Simulation summary

* amorphous In-Ga-Zn oxide (In:Ga:Zn = 5:1:6), O atom (of a hydroxyl; neighbours Zn at 1.99 Å (which has 5 O), Zn at 2.05 Å (4 O); H at 0.969 Å; 0.97 Å from the defect) at interstitial H (charge -1; as a hydroxyl; nearest metals Zn at 2.3 Å, Zn at 2.4 Å, Zn at 2.5 Å, In at 2.5 Å and Zn at 2.8 Å): HSE06 ΔSCF on r²SCAN geometries (remark: a learned potential made the glass; it may ionize in a larger cell; metals trap two of the electrons, and in HSE06 such forms are almost never as stable as charge +1; without the cell's charged background, about 0.2 eV higher per unit of positive charge) O 1s core-level binding energy shift relative to the O average in the defect-free film 0.42 eV
* SiO2/Si0.75Ge0.25(001) strained to Si, O atom (bonded to 2 Si at 1.62 to 1.68 Å with an angle of 124°; 2.6 Å from the defect's centre; 1.5 Å into the amorphous SiO2 from the interface) at an O vacancy (charge 0; 1.8 Å into the amorphous SiO2 from the interface) in a stack: r²SCAN ΔSCF on HSE06 geometries (remark: atoms' shifts narrowly missed their lab check; one small model of the interface; the alloy is an ordered stand-in) change in the same atom's O 1s binding energy on introducing the defect -0.34 eV
* amorphous In-Ga mixed oxide with a molar In-to-Ga ratio of 1:5, O atom (neighbours Ga at 1.81 Å (which has 4 O), Ga at 2.03 Å (6 O), Ga at 2.05 Å (5 O), Ga at 2.19 Å (5 O); 2.34 Å from the defect) at an O vacancy (charge +2; the missing O was bonded to 3 Ga; nearest metals Ga at 2.1 Å, Ga at 2.5 Å, Ga at 2.8 Å, Ga at 3.1 Å and Ga at 3.2 Å): LAK ΔSCF on r²SCAN geometries (remark: not checked against measurements; a learned potential made the glass; without the cell's charged background, about 0.2 eV higher per unit of positive charge) O 1s core-level binding energy shift relative to the O average in the defect-free film 0.36 eV
* amorphous indium gallium zinc oxide with an atomic ratio of In:Ga:Zn = 2:1:3, O atom (neighbours Zn at 1.85 Å (which has 4 O), Zn at 1.91 Å (4 O), Zn at 1.94 Å (4 O); 3.01 Å from the defect) at an O vacancy holding one H (charge -1; as H on metal; the missing O was bonded to 2 In, 1 Ga and 1 Zn; nearest metals In at 2.0 Å, In at 2.2 Å, Zn at 2.5 Å, Ga at 3.0 Å and Zn at 3.1 Å): HSE06 ΔSCF on r²SCAN geometries (remark: not checked against measurements; a learned potential made the glass; metals trap two of the electrons, and in HSE06 such forms are almost never as stable as charge +1; without the cell's charged background, about 0.2 eV higher per unit of positive charge) O 1s core-level binding energy shift relative to the O average in the defect-free film -0.69 eV
* amorphous Ga2O3, O atom (neighbours Ga at 1.88 Å (which has 4 O), Ga at 1.91 Å (4 O), Ga at 2.20 Å (5 O), Ga at 2.20 Å (6 O); 3.96 Å from the defect) at an O vacancy holding one H (charge +1; as H on metal; the missing O was bonded to 3 Ga; nearest metals Ga at 1.8 Å, Ga at 2.1 Å, Ga at 2.4 Å, Ga at 3.2 Å and Ga at 3.5 Å): LAK ΔSCF on r²SCAN geometries (remark: not checked against measurements; a learned potential made the glass; without the cell's charged background, about 0.2 eV higher per unit of positive charge) O 1s core-level binding energy shift relative to the O average in the defect-free film 0.40 eV
* pristine surface of amorphous InGaZnO4, surface O atom (bonded to Ga and In, and to In of the adsorbate; 0.1 Å below the adsorbate-free surface's top heavy atom) beside adsorbed InCp (with a ligand detached from its metal), at a coverage of 0.86/nm²: r²SCAN ΔSCF on r²SCAN+rVV10 geometries (remark: its lab check passed, but had no case like this; one small patch, and a learned potential made the glass; partly dissociated, with a bond stretched by over 18%) EB(O 1s) − EB(substrate O 1s) 0.22 eV, initial-state contribution to the substrate-referenced oxygen 1s binding-energy shift 0.24 eV, final-state component of the O 1s CLS (referenced to the substrate line) -0.02 eV
* bare m-HfO2(001) surface, O atom (bonded to C, and to Hf of the surface) of intact adsorbed CoCp(CO)2, at a coverage of 0.95/nm²: r²SCAN ΔSCF on r²SCAN+rVV10 geometries (remark: not checked against measurements; the surface is metastable, as it has a lower form; a bond of the surface opens; less sure, as electrons probably drifted into a level that the hole pulls down) core-level O 1s binding-energy shift (relative to O bonded to C in gaseous CoCp(CO)2) -1.91 eV, final-state (screening) part of the O 1s shift (relative to O bonded to C in gaseous CoCp(CO)2) -1.36 eV
* monoclinic zirconium oxide, pair made of a Ti-for-Zr substitution and a Mg-for-Zr substitution (TiZr–MgZr), charge 0, atom: O with 1 O at 1.50 Å, 1 Mg at 2.04 Å and 1 Zr at 2.22 Å, 2.0 Å from the defect: PBEsol ΔSCF on r²SCAN geometries (remark: such values missed their lab check; less sure, as charge may have moved towards the hole) O 1s binding energy shift with respect to the corresponding site in the pristine bulk 2.07 eV, O 1s binding energy minus its site-averaged value in the defect-free lattice 1.84 eV
* Ru(0001)/a-SiO2/Ru(0001) stack with 1.1 extra O atoms per nm², O atom (bonded to 1 Si at 1.62 Å and 1 Ru at 1.98 Å with an angle of 117°; 3.2 Å from the defect's centre; 1.9 Å into the amorphous SiO2 from the electrode's outer plane) at Si on Ru's site (in the electrode's outer plane) in a stack: r²SCAN ΔSCF (remark: atoms' shifts narrowly missed their lab check; one small model of the interface; the shift's zero is unsure by a few tenths of an eV) shift in the oxygen 1s core-electron binding energy from its mean between 3 and 5.5 Å from the metal in defect-free amorphous SiO2 -2.82 eV
* amorphous In-Zn mixed oxide with a molar In-to-Zn ratio of 1:1, O atom (neighbours Zn at 1.94 Å (which has 4 O), Zn at 2.02 Å (4 O), In at 2.17 Å (6 O), In at 2.47 Å (4 O); 3.9 Å from the defect) at an O vacancy holding one H (charge -1; as H on metal; the missing O was bonded to 1 In and 2 Zn; nearest metals Zn at 1.7 Å, In at 1.9 Å, Zn at 2.0 Å, Zn at 3.1 Å and Zn at 3.4 Å): r²SCAN ΔSCF (remark: not checked against measurements; a learned potential made the glass; it may ionize in a larger cell; metals trap two of the electrons, and in HSE06 such forms are almost never as stable as charge +1; without the cell's charged background, about 0.2 eV higher per unit of positive charge) O 1s core-level binding energy shift relative to the O average in the defect-free film -0.43 eV
* amorphous Ga-Zn mixed oxide with a molar Ga-to-Zn ratio of 5:1, O atom (neighbours Ga at 1.88 Å (which has 4 O), Ga at 1.94 Å (3 O), Ga at 1.94 Å (5 O), Zn at 2.47 Å (5 O); 2.66 Å from the defect) at interstitial H (charge -1; as H on metal; nearest metals Ga at 1.5 Å, Zn at 2.1 Å, Ga at 2.5 Å, Ga at 2.8 Å and Ga at 2.9 Å): HSE06 ΔSCF on r²SCAN geometries (remark: not checked against measurements; a learned potential made the glass; usually not the lowest form at this charge; without the cell's charged background, about 0.2 eV higher per unit of positive charge) O 1s core-level binding energy shift relative to the O average in the defect-free film 0.22 eV
* bare RuAl(110), O atom (bonded to C; O-C 1.18 Å; one of 2 alike) of intact adsorbed dicobalt hexacarbonyl tert-butylacetylene, coverage 1.00 per nm²: RPBE ΔSCF on r²SCAN+rVV10 geometries (remark: not checked against measurements; partly dissociated, with a bond stretched by over 18%; at best metastable, as a reacted form is lower) ΔEB(O 1s) + Φ(adsorbate-free surface), relative to gaseous Co2(CO)6(HC≡CtBu), O bonded to C -3.97 eV